Simulation summary

At the r2SCAN meta-GGA level, monoclinic Cr8B3C (C2, #5) shows a mean distance from B to its 10 nearest neighbours of 2.160 Å and a mean distance from C to its 10 nearest neighbours of 2.145 Å.